{"compound": "β-Sn", "space_group": "I41/amd", "system": "+0.8% biaxial strain in the (100) plane", "method": "r2SCAN", "lowest zone-center optical phonon frequency (negative if imaginary) [cm^-1]": 48.68}
{"compound": "MnLaSi", "space_group": "P4/nmm", "system": "on the lattice of LaMnGe", "method": "HSE06", "remark": "doubtful", "lowest zone-center optical phonon frequency (negative if imaginary) [cm^-1]": 100.1}
{"compound": "ZrSnO4", "space_group": "Cmmm", "system": "at 8 GPa", "method": "PET-OMAD-S (machine-learned potential)", "lowest zone-center optical phonon frequency (negative if imaginary) [cm^-1]": -51.99}
{"compound": "Bi2GeO5", "space_group": "Cmc21", "method": "r2SCAN", "lowest zone-center optical phonon frequency (negative if imaginary) [cm^-1]": 56.75, "mean high-frequency relative permittivity": 4.835, "mean long-wavelength refractive index": 2.199}
{"compound": "Cu3Mg2Sb", "space_group": "P-3m1", "method": "HSE06", "lowest zone-center optical phonon frequency (negative if imaginary) [cm^-1]": 47.32}
{"compound": "SnCuRhMg", "space_group": "F-43m", "method": "r2SCAN", "lowest zone-center optical phonon frequency (negative if imaginary) [cm^-1]": 103.1}
{"compound": "CuAsTe", "space_group": "P-3m1", "method": "PET-OMat-S (machine-learned potential)", "lowest zone-center optical phonon frequency (negative if imaginary) [cm^-1]": 34.89}
{"compound": "Sc2SiSe", "space_group": "R-3m", "method": "HSE06", "lowest zone-center optical phonon frequency (negative if imaginary) [cm^-1]": 160.8}
{"compound": "Be2Cd2S3Se", "space_group": "R3m", "method": "PBEsol", "lowest zone-center optical phonon frequency (negative if imaginary) [cm^-1]": 33.10, "mean high-frequency relative permittivity": 6.142, "mean long-wavelength refractive index": 2.478, "refractive index difference ne − no": 0.096}
{"compound": "Li3YAs2", "space_group": "P-3m1", "method": "PET-OMAD-S (machine-learned potential)", "lowest zone-center optical phonon frequency (negative if imaginary) [cm^-1]": 126.8}
{"compound": "Ga2Zn3", "space_group": "P-3m1", "method": "PBEsol", "lowest zone-center optical phonon frequency (negative if imaginary) [cm^-1]": 68.81}
{"compound": "LiZnN", "space_group": "F-43m", "method": "PBEsol", "lowest zone-center optical phonon frequency (negative if imaginary) [cm^-1]": 340.6, "directionally averaged lattice thermal conductivity κL at 300 K [W m⁻¹ K⁻¹]": 15.27, "directionally averaged lattice thermal conductivity at 300 K without isotope scattering [W m⁻¹ K⁻¹]": 18.12}
{"compound": "Ca3AsBr3", "space_group": "Pm-3m", "method": "PBEsol", "lowest zone-center optical phonon frequency (negative if imaginary) [cm^-1]": 38.14, "directionally averaged lattice thermal conductivity κL at 300 K [W m⁻¹ K⁻¹]": 2.149, "directionally averaged lattice thermal conductivity at 300 K without isotope scattering [W m⁻¹ K⁻¹]": 2.169}
{"compound": "Al3GaSb2Bi2", "space_group": "Fmm2", "system": "-3% uniaxial strain along [010]", "method": "PET-OMat-S (machine-learned potential)", "lowest zone-center optical phonon frequency (negative if imaginary) [cm^-1]": 48.63}
{"compound": "AgAuCl6", "space_group": "P312", "method": "PBEsol", "lowest zone-center optical phonon frequency (negative if imaginary) [cm^-1]": 38.71}
{"compound": "VLiS3", "space_group": "Cm", "method": "r²SCAN+D3(BJ)-ATM", "lowest zone-center optical phonon frequency (negative if imaginary) [cm^-1]": 111.2, "mean high-frequency relative permittivity": 6.108, "mean long-wavelength refractive index": 2.471}